At the RPBE//rev-vdW-DF2 level, CCCHO adsorbed on Mo(111) (remark: the same calculation in rev-vdW-DF2 missed its lab check) shows a formation energy referenced to gas-phase CH4, H2O and H2 of 3.63 eV.

At the DD-PBE0 level, O interstitial in amorphous Ga-Zn-O (Ga:Zn = 5:1) (at a site where it rests at charge 0 as a peroxide ion, with O bonded to Ga at 1.87 Å, and O bonded to Ga at 1.87 Å, Ga at 2.11 Å, Fermi level at the conduction band minimum, against ½O2) (remark: a learned potential made the glass; not checked against measurements, and a related check on crystals missed; one site in one model; includes a lasting rearrangement of the glass) shows a defect formation energy E^f[X^q] for q = -2 of -3.51 eV.

At the RPBE//rev-vdW-DF2 level, CCHCH(O)CC adsorbed on Ru(10-15) (remark: the same calculation in rev-vdW-DF2 missed its lab check) shows a formation energy referenced to gas-phase CH4, H2O and H2 of 7.35 eV.

At the HSE06 level, the O-site F dopant in amorphous InGaZnO (In/Ga/Zn = 4/2/3) (at an O site originally bonded to Ga at 1.80 Å, Zn at 1.89 Å, In at 2.14 Å, Fermi level at the conduction band minimum, against ½F2 and ½O2) (remark: a learned potential made the glass; not checked against measurements; one site in one model) shows a defect formation energy E^f[X^q] for q = +1 of -0.62 eV.

According to r2SCAN, the N-for-O substitution in amorphous In-Zn oxide with 1 In to every 3 Zn (at an O site originally bonded to Zn at 1.93 Å, Zn at 1.96 Å, In at 2.17 Å, Zn at 2.19 Å, Fermi level at the conduction band minimum, against ½N2 and ½O2) (remark: a learned potential made the glass; not checked against measurements, and a related check on crystals missed; one site in one model) has a defect formation energy E^f[X^q] for q = +1 of 4.61 eV and a defect formation energy E^f[X^q] for q = -1 of 4.11 eV.

According to HSE06, oxygen vacancy (V_O) close to the interface between amorphous HfO2 and amorphous Al2O3 (5.2 Å into the amorphous HfO2 from interface 2, at a site bonded to 4 Hf, Fermi level at the VBM of amorphous HfO2, against O2 molecules) (remark: one site in one model; a lower structure may be missing; not checked against measurements) has an E^f (q = +2) of -1.28 eV.

At the RPBE//rev-vdW-DF2 level, SiFI adsorbed on Si-terminated MnP-type RhSi(011) (axes b < a < c) (remark: the same calculation in rev-vdW-DF2 missed its lab check) shows an E_f (vs. HF(g), SiH4(g), HI(g), H2(g)) of -2.45 eV.

According to r2SCAN, interstitial hydrogen near the interface between amorphous HfO2 and the underlying amorphous SiO2 (2.3 Å into the amorphous SiO2 from interface 2, bonded to 1 O at charge +1, bonded to 1 Si at charge -1, Fermi level at the VBM of amorphous HfO2, against H2 molecules) (remark: one site in one model; includes a wider rearrangement of the stack; the H stays a proton, with its electrons on the stack's own atoms; not checked against measurements) has an E^f (q = 0) of 1.66 eV.

According to DD-PBE0, the O-site N dopant in amorphous InGaZnO (In/Ga/Zn = 1/3/2) (at an O site originally bonded to Ga at 1.84 Å, Zn at 1.88 Å, In at 2.22 Å, Fermi level at the conduction band minimum, against ½N2 and ½O2) (remark: a learned potential made the glass; not checked against measurements, and a related check on crystals missed; a single hole may be bound too weakly; one site in one model) has a defect formation energy E^f[X^q] for q = 0 of 4.51 eV.

At the RPBE//rev-vdW-DF2 level, CH3N(CH3)CH2C adsorbed on Al/Ni-terminated NiAl(110) (remark: the same calculation in rev-vdW-DF2 missed its lab check) shows a formation energy referenced to gas-phase CH4, NH3 and H2 of 5.53 eV.

At the RPBE//rev-vdW-DF2 level, CCN adsorbed on Ru/Si-terminated CsCl-type RuSi(110) (remark: the same calculation in rev-vdW-DF2 missed its lab check) shows a formation energy referenced to gas-phase CH4, NH3 and H2 of 5.22 eV.

At the r2SCAN+rVV10//rev-vdW-DF2 level, ruthenium–CH3C(O)CC(CH3)O fragment on the Al-terminated RuAl(100) surface (remark: the same calculation in rev-vdW-DF2 missed its lab check) shows a ΔE_form (ref. Ru(s), CH4(g), H2O(g), H2(g)) of 5.92 eV.

According to optB88-vdW//rev-vdW-DF2, CCH2CHC adsorbed on Ir(211) (remark: the same calculation in rev-vdW-DF2 missed its lab check) has a reaction energy of formation from gaseous CH4 and gaseous H2 of 3.36 eV.

At the RPBE//rev-vdW-DF2 level, Cu(cod) adsorbed on Al-terminated θ-CuAl2(001) (cod: 1,5-cyclooctadiene) (remark: the same calculation in rev-vdW-DF2 missed its lab check) shows an energy of formation from Cu(s), CH4(g) and H2(g) of 9.48 eV.

At the rev-vdW-DF2 level, SiCl2SiCl3 adsorbed on Si-terminated tetragonal MoSi2(112) precovered with 3.2 CH per nm² (1.24 nm² cell) (remark: this method missed its lab check on clean surfaces) shows a formation energy referenced to gas-phase HCl, SiH4 and H2 of -5.54 eV and an adsorption energy relative to that on the clean surface (positive = destabilized) of -0.20 eV.

According to optB88-vdW//rev-vdW-DF2, Rh(CO)2 adsorbed on Rh(211) (remark: the same calculation in rev-vdW-DF2 missed its lab check) has a ΔE_form (ref. Rh(s), CH4(g), H2O(g), H2(g)) of 1.61 eV.

At the HSE06 (relaxed in HSE06) level, F on O's site in amorphous InGaZnO4 of low density (5.53 g/cm³) (at an O site originally bonded to Zn at 2.07 Å, In at 2.09 Å, In at 2.15 Å, Zn at 2.17 Å, Fermi level at the conduction band minimum, against ½F2 and ½O2) (remark: a learned potential made the glass; not checked against measurements; one site in one model) shows a defect formation energy E^f[X^q] for q = +1 of -0.88 eV.

According to HISS, oxygen vacancy (V_O) close to the interface between amorphous ZrO2 and amorphous Al2O3 (4.1 Å into the amorphous ZrO2 from interface 2, at a site bonded to 3 Zr, Fermi level at the VBM of amorphous ZrO2, against O2 molecules) (remark: one site in one model; not converged with the cell's size; not checked against measurements) has an E^f (q = +1) of 1.27 eV and an E^f (q = 0) of 6.24 eV.

At the r2SCAN level, the W vacancy on bcc W(310) (ideal cut) (remark: not checked against measurements) shows a formation energy with respect to the bulk of 0.27 eV.

At the rev-vdW-DF2 level, adsorbed Ta(HF)NF4 on ε-TaN(10-11) (N termination) (remark: this method missed its lab check; some starts fell apart, so it may be short-lived) shows a ΔE_form (ref. Ta(s), HF(g), NH3(g), H2(g)) of -7.90 eV.

According to HISS, oxygen vacancy (V_O) close to the interface between amorphous HfO2 and amorphous InGaZnO4 (0.7 Å into the amorphous HfO2 from interface 2, at a site bonded to 2 Hf + 1 Zn, Fermi level at the VBM of amorphous InGaZnO4, against O2 molecules) (remark: one site in one model; not checked against measurements) has an E^f (q = 0) of 5.24 eV.

At the RPBE//rev-vdW-DF2 level, CH3NH adsorbed on Si-terminated NbSi2(10-12) (remark: the same calculation in rev-vdW-DF2 missed its lab check) shows a formation energy referenced to gas-phase CH4, NH3 and H2 of 0.37 eV.

At the r2SCAN level, N on O's site in amorphous Ga-Zn oxide (Ga:Zn = 1:1) (at an O site originally bonded to Ga at 1.79 Å, Zn at 1.90 Å, Zn at 1.95 Å, Fermi level at the conduction band minimum, against ½N2 and ½O2) (remark: a learned potential made the glass; not checked against measurements, and a related check on crystals missed; a single hole may be bound too weakly; one site in one model) shows a defect formation energy E^f[X^q] for q = 0 of 4.44 eV.

According to HISS, interstitial O in amorphous In-Ga-Zn-O with an In:Ga:Zn atomic ratio of 1:4:1 (at a site where it rests at charge 0 as a peroxide ion, with O bonded to Ga at 1.92 Å, Ga at 1.95 Å, and O bonded to Zn at 2.07 Å, In at 2.25 Å, Fermi level at the conduction band minimum, against ½O2) (remark: a learned potential made the glass; not checked against measurements, and a related check on crystals missed; one site in one model) has a defect formation energy E^f[X^q] for q = 0 of 0.53 eV and a defect formation energy E^f[X^q] for q = -2 of -3.10 eV.

According to HSE06, nitrogen vacancy (V_N) in the vicinity of the SiO2/GaN(1-100) interface (1.8 Å into the GaN from interface 2, at a site bonded to 4 Ga, Fermi level at the VBM of GaN, against N2 molecules) (remark: one site in one model; not converged with the cell's size; not checked against measurements) has an E^f (q = -2) of 11.38 eV.

At the HISS level, interstitial O in amorphous In-Ga-Zn-O with an In:Ga:Zn atomic ratio of 2:1:1 (at a site where it rests at charge 0 as a peroxide ion, with O bonded to Ga at 2.05 Å, In at 2.49 Å, In at 2.60 Å, and O bonded to In at 2.15 Å, In at 2.21 Å, Fermi level at the conduction band minimum, against ½O2) (remark: a learned potential made the glass; not checked against measurements, and a related check on crystals missed; one site in one model; includes a lasting rearrangement of the glass) shows a defect formation energy E^f[X^q] for q = 0 of 0.73 eV.

At the r2SCAN+rVV10//rev-vdW-DF2 level, atomic H coadsorbed with a pre-existing SiCl adlayer (5.4 nm⁻²) on Si-terminated CoSi2(111) (1.12 nm² cell) (remark: the same calculation in rev-vdW-DF2 missed its lab check on clean surfaces) shows an energy of formation from H2(g) of -0.35 eV and an adsorption energy relative to that on the clean surface (positive = destabilized) of 0.15 eV.

According to r2SCAN+rVV10//rev-vdW-DF2, cyclo[CH(SiI2)CHCHCHCH] adsorbed on Si-terminated Mo3Si(110) (remark: the same calculation in rev-vdW-DF2 missed its lab check) has an E_f (vs. HI(g), SiH4(g), CH4(g), H2(g)) of 2.61 eV.

According to HSE06, the O-site N dopant in amorphous InGaZnO (In/Ga/Zn = 2/1/2) (at an O site originally bonded to Zn at 1.97 Å, In at 2.04 Å, In at 2.09 Å, Fermi level at the conduction band minimum, against ½N2 and ½O2) (remark: a learned potential made the glass; not checked against measurements, and a related check on crystals missed; one site in one model) has a defect formation energy E^f[X^q] for q = +1 of 5.40 eV and a defect formation energy E^f[X^q] for q = -1 of 4.53 eV.

According to optB88-vdW//rev-vdW-DF2, SiF2I adsorbed at the (011) face of IrSi with Si termination (axis convention b < a < c) (remark: the same calculation in rev-vdW-DF2 missed its lab check; some starts fell apart, so it may be short-lived) has an E_f (vs. HF(g), SiH4(g), HI(g), H2(g)) of -4.91 eV.

At the RPBE//rev-vdW-DF2 level, CHOH adsorbed at the (011) face of PtSi with Si termination (axis convention b < a < c) (remark: the same calculation in rev-vdW-DF2 missed its lab check) shows a formation energy referenced to gas-phase CH4, H2O and H2 of 2.10 eV.

At the optB88-vdW//rev-vdW-DF2 level, CN adsorbed on Si-terminated NiSi2(111) (remark: the same calculation in rev-vdW-DF2 missed its lab check) shows a formation energy referenced to gas-phase CH4, NH3 and H2 of 2.41 eV.